HfZrRe4 (space group F-43m)
functional: r2SCAN
remark: doubtful
electron-phonon coupling constant λ: 1.542
electrons' mean free path at 300 K: 1.446 nm

fcc copper
functional: r2SCAN
electron-phonon coupling constant λ: 0.126
electrons' mean free path at 300 K: 40.66 nm
experiment: electron–phonon coupling constant = 0.08 (femtosecond pump-probe reflectivity)

Rh2CuGe (space group Fm-3m)
functional: r2SCAN
electron-phonon coupling constant λ: 0.134
electrons' mean free path at 300 K: 26.29 nm

Ta2Ru2NiCo3 (space group C2/m)
functional: r2SCAN
electron-phonon coupling constant λ: 0.324
electrons' mean free path at 300 K: 6.487 nm

Ba2SrNa (space group Cmm2), on the lattice of Ba2SrCa
functional: PBEsol
electron-phonon coupling constant λ: 0.329
electrons' mean free path at 300 K: 5.811 nm

TaRh (space group Pnma)
functional: r2SCAN
electron-phonon coupling constant λ: 0.319
electrons' mean free path at 300 K: 5.923 nm

PdCoO2 delafossite, +3.6% shear strain between [11-20] and [1-100]
functional: r2SCAN
electron-phonon coupling constant λ: 0.061
electrons' mean free path at 300 K: 48.71 nm

PtPdGeSi (space group Pmn21), on the lattice of PtNiGeSi
functional: PBEsol
electron-phonon coupling constant λ: 0.274
electrons' mean free path at 300 K: 11.83 nm